DFT results

compound  space group  theory  Hill shear modulus [GPa]  Hill-averaged Young's modulus [GPa]  elastic stiffness c11 [GPa]  elastic stiffness c12 [GPa]  elastic stiffness c13 [GPa]  elastic stiffness c33 [GPa]
Hf3VWC5  R3m  PET-OMat-S (machine-learned potential)  179.9  440.1  492.5  146.0  158.0  475.1